Computed values

HSE06 predicts that CaSrF2 (space group R-3m) has a formation enthalpy of -2.8 eV per atom.
SevenNet-0 (machine-learned potential) predicts that AlGa2PO7 (space group Cm, No. 8) has a formation enthalpy of -2.3 eV per atom.
optPBE-vdW gives Cd4STe3 (space group R3m, No. 160) a formation enthalpy of -0.5 eV per atom.
r2SCAN+SOC gives Hg4Zn2S3Se3 (space group P3m1, No. 156) a formation enthalpy of -0.4 eV per atom.